| Crystal | Space group | System | Theory | Remark | Result | experimental value |
|---|---|---|---|---|---|---|
| Zr-Rh-Cu compound ZrRh2Cu | P4/mmm | - | PBEsol | - | elastic-constant Debye temperature TD 405.9 K | - |
| 4H-ZnS | - | - | PBEsol | - | static relative permittivity 8.9 | ZnS (sphalerite, F-43m): static permittivity = 8.32 (single crystal, clamped (constant strain)) |
| ZnAl2O4 spinel | - | -2.25% axial strain in the [111] direction | PET-OMat-S (machine-learned potential) | - | E(ε) − E(0) 5.228 meV per atom; stress along the uniaxial loading direction (positive for tension) -7.596 GPa | - |
| Ba1 Ca2 Sr1 Te6 Zn2 | Amm2 | - | LDA | - | volume 29.4 Å³ per atom | - |
| TaIr2In | Fm-3m | - | OFR2 | - | volume 16.4 Å³ per atom | - |
| CsGeO6I | P312 | - | PBE0+SOC | - | lowest optical phonon frequency at Γ (imaginary shown as negative) 51.26 1/cm | - |
| As1 Au2 B1 Ba1 | I4mm | keeping the BaIr2BAs lattice | HSE06 | - | density of states within about 0.2 eV of the Fermi energy 0.411 states/eV per atom | - |
| W-Ir-Cu compound W2IrCu | I4/mmm | - | MS-B86bl | - | ΔEf 0.15 eV per atom | - |
| magnesium yttrium lanthanum oxide (MgYLa2O) | P4/mmm | - | PBEsol | - | density of states within about 0.2 eV of the Fermi energy 0.840 states/eV per atom; G_VRH 35.80 GPa; Young's modulus (Voigt–Reuss–Hill average) 90.50 GPa; single-crystal elastic constant C11 113.4 GPa; single-crystal elastic constant C12 20.20 GPa; single-crystal elastic constant C13 49.15 GPa | - |
| Sc-Au-Ga compound Sc2AuGa3 | P3m1 | - | PBEsol | - | density of states within about 0.2 eV of the Fermi energy 0.281 states/eV per atom; G_VRH 57.08 GPa; Young's modulus (Voigt–Reuss–Hill average) 143.3 GPa; single-crystal elastic constant C11 189.1 GPa; single-crystal elastic constant C12 92.09 GPa; single-crystal elastic constant C13 51.51 GPa | - |
| Ba3MgTa2O9 | P-3m1 | - | LDA | - | computed energy gap 3.30 eV | - |
| lithium nickel antimonide (LiNi2Sb) | Fm-3m | - | SevenNet-0 (machine-learned potential) | without LO-TO splitting | ω_max(Γ) 358 1/cm | - |